Computed values

Crystal	Space group	Case	Method	Remark	Result
orthorhombic Al3P2As	C222, No. 21	Ga incorporated on the Al sublattice (next to 1 As and 3 P), 1 in 12	DFT-LDA	-	calculated largest spacing between adjacent energy levels near the Fermi level 1.219 eV; calculated HOMO-LUMO gap 1.219 eV
orthorhombic TiMoP2	Imm2, No. 44	(010) facet, 8.2 Å film	r²SCAN	-	density of states within about 0.2 eV of the Fermi energy 0.593 states/eV per atom
HfZrTi4N6	C2	-	GGA-PBEsol	-	calculated electronic band gap 0.00 eV
rhombohedral CSi7	R3m, No. 160	-	DFT-LDA	doubtful: it includes the strain energy of another functional's geometry	heat of formation 0.24 eV per atom